First-principles data

At the r2SCAN+rVV10 level, one hafnium atom on free-standing monolayer 1H-MoTe2 with oxygen in place of one tellurium of the upper face (TS for passing through the sheet) (remark: the spin state depends on the k-mesh; the top is a crossing of two electronic states) shows a Hirshfeld moment on Hf of 0.16 μ_B and a total magnetisation of 2 μ_B.